DFT results

- BiAl2Ti8Sb in P-1, No. 2: r²SCAN density 6.027 g/cm³, mean distance to the nearest neighbour 2.814 Å, lattice constant a 5.139 Å, lattice constant b 6.809 Å, lattice constant c 7.280 Å, mean distance from Sb to its 12 nearest neighbours 2.956 Å
- PtSnHfS6 in P3m1, No. 156: r2SCAN+rVV10 lowest optical phonon at the zone centre (negative if imaginary) 22.14 cm⁻¹
- M-type lutetium tantalate: B1WC calculated band gap 5.54 eV
- ordered Hg0.2Zn0.8Te in I-4m2, No. 119: HSE calculated smallest direct gap 1.539 eV
- GaYH6 in R-3m, No. 166, +1% biaxial strain in the (0001) plane: HISS density of states within about 0.2 eV of the Fermi level 0.025 states/eV per atom, energy relative to the unstrained cell 0.986 meV/atom, mean in-plane stress, positive in tension 1.802 GPa
- Ti2HgZnO6 in R3, No. 146: MACE-MPA-0 (machine-learned potential) (remark: doubtful: the cell and its end members may not have kept one structure) energy of mixing from ZnTiO3 and HgTiO3 in the R-3 structure 16.33 meV/atom
- Ru3Hf2Zr in P4/mmm, No. 123: r2SCAN+SOC formation energy -0.82 eV per atom
- CrCaOTe in Pmn2_1, No. 31: HSE magnetic moment 0.09 μB per atom
- Ba2CdWO6 in I4/m: GGA-PBEsol shear modulus (Hill average) 41.48 GPa, Young's modulus (Hill average) 112.6 GPa, elastic constant C11 198.2 GPa, elastic constant C12 87.82 GPa, elastic constant C13 100.2 GPa
- MnBa2TeO6 in Fm-3m, No. 225, -1.5% biaxial strain in the (001) plane: PBE0 (remark: not the ground state) calculated band gap 2.85 eV
- HgCdSr4P2As2 in Pm, No. 6: GGA-PBEsol shear modulus (Hill average) 15.55 GPa, Young's modulus (Hill average) 40.81 GPa, Poisson's ratio (Hill average) 0.312, longitudinal speed of sound in a polycrystal 3.360 km/s, transverse speed of sound in a polycrystal 1.754 km/s, elastic Debye temperature 190.7 K
- CdRbP in P-6m2, No. 187: GGA-PBEsol calculated smallest direct gap 0.273 eV
- Zn3Pt2Ba in P6/mmm, No. 191: GGA-PBEsol lowest optical phonon at the zone centre (negative if imaginary) 64.48 cm⁻¹, resistivity from phonons at 300 K (in the basal plane) 27.97 μΩ cm, resistivity from phonons at 300 K (along c) 10.41 μΩ cm, electron-phonon coupling constant λ 0.454, electrons' mean free path at 300 K 8.124 nm
- IrRh2V in Ama2, No. 40: GGA-PBEsol formation energy -0.45 eV per atom
- PtNb4 in Fmmm, No. 69: HSE density of states within about 0.2 eV of the Fermi level 0.875 states/eV per atom
- Ag2SiTeO6 in R3, No. 146: r²SCAN formation energy -1.32 eV per atom
- GaSn2CuO4 in C2/m, No. 12, +3% uniaxial strain along [001]: r²SCAN lowest optical phonon at the zone centre (negative if imaginary) 78.04 cm⁻¹
- GaY2Sc3N6 in P-6m2, No. 187: r2SCAN+D3(BJ) volume 14.3 Å³ per atom
- HgSn3S4 in Cmmm, No. 65: optB88-vdW density of states within about 0.2 eV of the Fermi level 0.186 states/eV per atom
- BiSbTe5 in Cm, No. 8, -2% uniaxial strain along [010]: GW (G₀W₀@PBEsol) calculated band gap 0.83 eV
- YSc2N3 in Pmmn, No. 59: HSE (remark: doubtful) electron effective mass 0.24 electron masses
- PbCu2S2Se in Imm2, No. 44: r2SCAN+D3(BJ) (remark: doubtful: it includes the strain energy of another functional's geometry) formation energy -0.33 eV per atom
- Ni10AuAg in C2/m, No. 12: GGA-PBEsol magnetic moment 0.46 μB per atom
- GaCsSe2 in C2, No. 5: rev-vdW-DF2 (remark: doubtful: it relaxed to a cell whose proportions differ from the given one's by over 8%) calculated band gap 2.17 eV
- zirconium digermanide in P6_222, No. 180: SevenNet-0 (machine-learned potential) (remark: without LO-TO splitting) highest zone-center phonon 194 cm⁻¹
- ordered Ga0.5Al0.5N in Pmmn, No. 59, +3% shear strain between [010] and [001]: DFT-LDA calculated band gap 1.97 eV
- GaNi2Co in P4/mmm, No. 123, -3% uniaxial strain along [001], other dimensions held: MACE-MPA-0 (machine-learned potential) energy relative to the unstrained cell 8.304 meV/atom, uniaxial stress, positive in tension -7.693 GPa
- Mg2SrSe3 in Immm, No. 71: GGA-PBEsol bulk modulus 55 GPa
- ordered Sn0.8Ge0.1Si0.1 in I-4, No. 82: HSE03 density of states within about 0.4 eV of the Fermi level 0.032 states/eV per atom, energy of mixing from Ge9Si and Sn9Si in the I-4 structure 10.21 meV/atom
- CrBi2CuO6 in C2/m, No. 12: r²SCAN (remark: without LO-TO splitting) highest zone-center phonon 619 cm⁻¹
- Al2Hg2CaBa in P-3m1, No. 164: SevenNet-l3i5 (machine-learned potential) shear modulus (Hill average) 14.30 GPa, Young's modulus (Hill average) 38.13 GPa, elastic constant C11 70.51 GPa, elastic constant C12 35.47 GPa, elastic constant C13 25.89 GPa, elastic constant C33 42.93 GPa
- Sr6SnSiNF in F-43m: SG4 calculated band gap 0.00 eV